DFT results

SG4 predicts that SrIrCoO6 (P312) (remark: without LO-TO splitting) has an ω_max(Γ) of 713 cm⁻¹.
DFT (r2SCAN) predicts that CuNi3Sn2Sb (Cm) (remark: without LO-TO splitting) has an ω_max(Γ) of 257 cm⁻¹.
DFT-PBEsol gives CaIrLa2 (R-3m, No. 166) (remark: without LO-TO splitting) an ω_max(Γ) of 136 cm⁻¹.
DFT-PBEsol predicts that LiO4RbW (I-4, No. 82) (remark: without LO-TO splitting) has an ω_max(Γ) of 945 cm⁻¹.
DFT-PBEsol predicts that AuPd6Zn2 (Fmmm, No. 69) (remark: without LO-TO splitting) has an ω_max(Γ) of 208 cm⁻¹.
DFT-PBEsol gives AgBa5Zn4 (P4/mmm, No. 123) (remark: without LO-TO splitting) an ω_max(Γ) of 106 cm⁻¹.
SevenNet-l3i5 (machine-learned potential) gives As4GaIn4Sb (Imm2, No. 44) (remark: without LO-TO splitting) an ω_max(Γ) of 218 cm⁻¹.
MACE-MPA-0 (machine-learned potential) gives CoMn2Zn (F-43m, No. 216) (remark: without LO-TO splitting) an ω_max(Γ) of 234 cm⁻¹.
PET-MAD-S 1.6 (machine-learned potential) gives C4SiTaZr2 (P3m1, No. 156) (remark: without LO-TO splitting) an ω_max(Γ) of 792 cm⁻¹.
GAM predicts that Al2CO (I-42d, No. 122) (remark: without LO-TO splitting) has an ω_max(Γ) of 810 cm⁻¹.
DFT-PBEsol gives PdCo2Ge2 (P4/mbm) (remark: without LO-TO splitting) an ω_max(Γ) of 319 cm⁻¹.
DFT-PBEsol predicts that ScAg2InO4 (P-3m1) (remark: without LO-TO splitting) has an ω_max(Γ) of 658 cm⁻¹.
PET-MAD-S 1.6 (machine-learned potential) predicts that Ra2Sn (Fm-3m, No. 225) (remark: without LO-TO splitting) has an ω_max(Γ) of 80 cm⁻¹.
DFT-PBEsol predicts that As2Pd7Sb2Zn (I4/mmm, No. 139) (remark: without LO-TO splitting) has an ω_max(Γ) of 273 cm⁻¹.
MACE-MPA-0 (machine-learned potential) gives Ni2SbZr2 (P4/mbm, No. 127) (remark: without LO-TO splitting) an ω_max(Γ) of 241 cm⁻¹.
PET-OMAD-S (machine-learned potential) predicts that TaNbW2 (P4/mmm) (remark: without LO-TO splitting) has an ω_max(Γ) of 234 cm⁻¹.